Computed values

- Ge2SbTe2 (R3m): vdW-DF3-opt2 formation energy -0.07 eV per atom
- Sr$_2$FeAuS$_4$ (Pmc2$_1$, orthorhombic): r²SCAN formation energy -1.39 eV per atom
- Mo$_2$Co$_3$Si Laves phase: r²SCAN formation energy -0.18 eV per atom
- Co$_3$Se$_4$ (P2/m, monoclinic): r²SCAN formation energy -0.29 eV per atom; vs lab value: Co0.75Se (alloy, γ): formation enthalpy = -54.5 kJ/mol (298.15 K, recalculated from 700 K with estimated heat capacity, electrochemical cell EMF)
- Ge$_3$MoO$_6$ (P-1, triclinic): r2SCAN+U+rVV10 formation energy -1.69 eV per atom
- KCr$_3$O$_8$ (C2/m, monoclinic): r2SCAN+U formation energy -1.95 eV per atom
- Ca2Ge2O6(O2) (P-1): r²SCAN formation energy -2.03 eV per atom
- sinhalite (MgAlBO$_4$): r2SCAN+rVV10 formation energy -3.08 eV per atom
- GeSb$_2$O$_7$ (P2$_1$/c, monoclinic): r2SCAN+rVV10 formation energy -1.59 eV per atom
- V(AsO3)(O2) (Cc): r2SCANh formation energy -1.51 eV per atom
- ZrSnGe (C2/m): r²SCAN formation energy -0.51 eV per atom
- FeCoCu$_2$Be$_3$ (I4mm, tetragonal): r²SCAN formation energy -0.13 eV per atom
- Ca$_5$Bi$_6$NiO$_{12}$Cl$_6$ (Pm, monoclinic): r²SCAN formation energy -2.05 eV per atom
- NbSn$_2$Bi (P4/nmm, tetragonal): r2SCAN+rVV10 formation energy 0.06 eV per atom
- NiScAlS$_4$ (Imma, orthorhombic): r2SCAN+rVV10 formation energy -1.35 eV per atom
- PdCu$_2$Sb$_2$ (P2$_1$/m, monoclinic): PBEsol formation energy -0.16 eV per atom